DFT results

Formula; Case; Method; Remark; Result
SiF₄-adsorbed hydroxylated wurtzite ZnO(0001) slab with 5.6 bridging OH/nm²; associative (non-dissociative) adsorption at 0.92 nm⁻²; RPBE-D3//r²SCAN+rVV10; "not checked against measurements; the slab has an unscreened polarization field; a bond of the surface opens"; binding energy to the surface (negative if bound) -1.38 eV
AlH(CH3)2 adsorbed on Al-terminated RuAl(100) precovered with 2.5 Me-amd per nm²; 1.61 nm² cell, Me-amd: N,N'-dimethylacetamidinate; RPBE//rev-vdW-DF2; the same calculation in rev-vdW-DF2 missed its lab check on clean surfaces; ΔE_ads (negative for stable adsorption) -0.18 eV
RhCl(PF₃)₂ adsorbed on CO-precovered Rh(111) with 7.6 CO per nm²; supercell area of 1.57 nm²; rev-vdW-DF2; this method missed its lab check on clean surfaces; ΔE_ads (negative for stable adsorption) -2.56 eV
Ru(EtCp)2 adsorbed on bare NiSi(010), in the setting Pnma, whose b is the shortest axis; coverage 0.44 per nm², intact; rev-vdW-DF2; "not checked against measurements; partly dissociated, with a bond stretched by over 18%; the thin slab distorts; the surface is metastable, as it has a lower form"; binding energy to the surface (negative if bound) -2.33 eV
CO2 adsorbed on fluorinated rutile SnO2(110), with 4.7 terminal F and 4.7 bridging F per nm²; coverage 0.78 per nm², intact; ωB97M-V//r²SCAN+rVV10; "not checked against measurements; depends on the slab's thickness"; binding energy to the surface (negative if bound) -0.33 eV
Co(CH₂CHCH₂)(CO)₃/Co(0001); -; RPBE//rev-vdW-DF2; "the same calculation in rev-vdW-DF2 missed its lab check; a ligand is bound by another atom than usual"; ΔE_ads (negative for stable adsorption) -0.22 eV
NO adsorbed on CO-precovered Ir(111) with 7.8 CO per nm²; supercell area of 1.03 nm²; optB88-vdW//rev-vdW-DF2; the same calculation in rev-vdW-DF2 missed its lab check on clean surfaces; "ΔE_ads (negative for stable adsorption) -1.75 eV; ΔE_ads relative to the clean surface (positive = weaker adsorption) 0.40 eV"
MeOH adsorbed on GaN(0001), with H on three in four of the top Ga atoms; associative (non-dissociative) adsorption at 0.95 nm⁻²; r²SCAN+rVV10; "not checked against measurements; the slab has an unscreened polarization field"; binding energy to the surface (negative if bound) -1.53 eV
Al-terminated θ-CuAl₂(001) precovered with 2.2 hfac per nm², with AlCl₃ adsorbed; 1.83 nm² cell, hfac: hexafluoroacetylacetonate; rev-vdW-DF2; "this method missed its lab check on clean surfaces; the layer rearranges into a lower form than its reference; the search may have missed a lower arrangement of the layer"; ΔE_ads (negative for stable adsorption) -1.18 eV
AsH3 adsorbed on fluorinated anatase TiO2(101), with 5.2 terminal F and 5.2 bridging F per nm²; coverage 0.86 per nm², intact; r²SCAN+rVV10; not checked against measurements; binding energy to the surface (negative if bound) -0.22 eV
XeF₂ on clean MgO(100); associative (non-dissociative) adsorption at 0.71 nm⁻²; rev-vdW-DF2//r²SCAN+rVV10; "not checked against measurements; at best metastable, as a reacted form is lower in r2SCAN+rVV10"; binding energy to the surface (negative if bound) -0.44 eV
SiCl4 adsorbed on Si-terminated MnP-type RhSi(011) (axes b < a < c) precovered with 3.8 PF3 per nm²; supercell area of 1.58 nm²; optB88-vdW//rev-vdW-DF2; the same calculation in rev-vdW-DF2 missed its lab check on clean surfaces; "ΔE_ads (negative for stable adsorption) -0.61 eV; ΔE_ads relative to the clean surface (positive = weaker adsorption) -0.05 eV"